Q: What does r2SCAN give for CuMn₂NaP₂ (P4/nmm, #129)?
A: The magnetic moment is 0.0 μB/atom.

Q: What does r²SCAN+rVV10 give for Pt₃Ac₅ (P6₃/mcm, #193)?
A: The magnetic moment is 0.0 μB/atom.

Q: What does r²SCAN+rVV10 give for PbCoIO6 (P312)?
A: The magnetic moment is 0.0 μB/atom.

Q: What does r2SCAN give for PtCeSi₃ (I4mm, #107)?
A: The magnetic moment is 0.2 μB/atom.

Q: What does r2SCAN give for AuCaAs (P6₃/mmc, #194)?
A: The magnetic moment is 0.0 μB/atom.

Task: estimate the LAK result for SrK₂P₆ (P6/mmm, #191).
Answer: magnetic moment 0.0 μB/atom

Task: estimate the r2SCAN result for Ar₃Rb₂K₄Te₃ (I4/mmm, #139).
Answer: magnetic moment 0.0 μB/atom

Task: estimate the r2SCAN result for PtPb₂O₄ (Pbam, #55).
Answer: magnetic moment 0.0 μB/atom

When Zn0.5Fe2.5O4 (alloy, spinel, Fd-3m) is measured, the saturation moment per atom is 0.829 μB.
Q: What does r²SCAN+U give for Fe₅ZnO₈ (R3m, #160)?
A: The magnetic moment is 1.0 μB/atom.

Q: What does PBE give for Ru₄GdSi₃B (P4/nmm, #129)?
A: The magnetic moment is 0.8 μB/atom.

Q: What does r²SCAN+U give for MnCsPO₄ (R3̄, #148)?
A: The magnetic moment is 0.0 μB/atom.

Task: estimate the r²SCAN+rVV10 result for SrAl₂O₇B₂ (R32, #155).
Answer: magnetic moment 0.0 μB/atom